## orthorhombic SnCd4Se5 (Imm2)
GGA-PBEsol results
electron effective mass m*: 0.51 m_e

## tetragonal Ru2LaSrGe2 (P4mm)
PET-OMAD-S (machine-learned potential) results
ΔHf: -0.6 eV per atom

## InAlSe2 (C2/c)
r²SCAN results
hole effective mass (harmonic mean over directions): 0.476 m_e
Voigt–Reuss–Hill shear modulus: 11.39 GPa
Hill Young's modulus EH: 28.77 GPa
Poisson's ratio (Voigt–Reuss–Hill average): 0.263
polycrystalline longitudinal elastic wave velocity vl: 2.789 km s⁻¹

## HfNb2Mo3 (Amm2)
HSE results
cell volume per atom: 17 Å3/atom

## rhombohedral In2Al5As4Bi3 (R3m), ε = +1.6% along [1-100], all other strain components zero
GGA-PBEsol results
remark: without LO-TO splitting
maximum zone-center phonon frequency (no LO-TO splitting): 344 cm^-1

## monoclinic AgPd2Sr2 (C2/m)
r2SCAN+rVV10 results
density of electronic states g(E) within roughly 0.4 eV on either side of the Fermi level: 0.343 states/eV per atom

## hexagonal InMoTiC (P6_3mc)
TM results
density of electronic states g(E) within roughly 0.2 eV on either side of the Fermi level: 0.404 states/eV per atom

## orthorhombic InSc3LaN5 (Imm2)
r²SCAN results
cell volume per atom: 13 Å3/atom